Simulation summary

| Compound | Symmetry | System | Method | Result |
|---|---|---|---|---|
| intermetallic MnCoRhGa | No. 216 | - | DFT (r2SCAN) | Mn root mean square displacement (1D RMSD) at 0 K 0.040 Å; Co root mean square displacement (1D RMSD) at 0 K 0.041 Å; Rh root mean square displacement (1D RMSD) at 0 K 0.034 Å; Ga root mean square displacement (1D RMSD) at 0 K 0.039 Å |
| CdInSbTe | R3m | electrons | HSE06 + SOC | S at carrier concentration 1e+18 cm⁻³ and T = 900 K -263 μV/K; S at carrier concentration 1e+19 cm⁻³ and T = 900 K -125 μV/K |
| ordered Sn0.125Ge0.875 | No. 215 | - | DFT (r2SCAN) | average linear CTE at 1000 K 7.8 ×10⁻⁶ K⁻¹; average linear CTE at 1300 K 7.9 ×10⁻⁶ K⁻¹ |
| CaGeSe2 | No. 6 | - | HSE06 + SOC | intrinsic σ/τ along the most conductive axis at 600 K 0.00016 ×10¹⁸ per Ω m s; intrinsic σ/τ along the most conductive axis at 900 K 0.010 ×10¹⁸ per Ω m s; undoped σ/τ along the second-best conducting axis at 600 K 0.00014 ×10¹⁸ per Ω m s; undoped σ/τ along the second-best conducting axis at 900 K 0.0087 ×10¹⁸ per Ω m s; lowest principal conductivity over scattering time at 600 K without doping 4.7e-05 ×10¹⁸ per Ω m s; lowest principal conductivity over scattering time at 900 K without doping 0.0027 ×10¹⁸ per Ω m s |